Simulation summary

With r2SCAN, we obtain for the Co3 Rh1(0001) surface (space group P6<sub>3</sub>/mmc) (thickness t = 6.1 Å) a γ<sub>surf</sub> of 2.2 J/m^2.